Simulation summary

compound & space group & case & method & N(E) within ~0.4 eV of E_F [states/eV per atom] \\
\hline
Al3CuPt & P2/m & superlattice with 1/1 periodicity & WC & 0.207 \\